TaRh$_{6}$In$_{5}$ (P4/mmm, #123) by r2SCAN → shear modulus 61 GPa, Young's modulus 165 GPa
Ge$_{3}$SbTe$_{2}$ (P3m1, #156) by r2SCAN → shear modulus 14 GPa, Young's modulus 37 GPa
HfNb$_{5}$Ge$_{6}$Sb$_{5}$Te (P4mm, #99) by r2SCAN → shear modulus 79 GPa, Young's modulus 194 GPa
NaMo2O5 (C2/m) by r2SCAN → shear modulus 70 GPa, Young's modulus 177 GPa
Lu$_{3}$TaO$_{7}$ (P-1, #2) by r2SCAN → shear modulus 89 GPa, Young's modulus 229 GPa
Ta$_{2}$Ir$_{2}$AlSb (I-42d, #122) by PBEsol → shear modulus 83 GPa, Young's modulus 219 GPa
Na$_{2}$NiIrO$_{6}$ (R3, #146) by r2SCAN+U → shear modulus 45 GPa, Young's modulus 116 GPa
Ba$_{2}$NiScGeO$_{3}$ (P4/nmm, #129) by r2SCAN+rVV10 → shear modulus 44 GPa, Young's modulus 114 GPa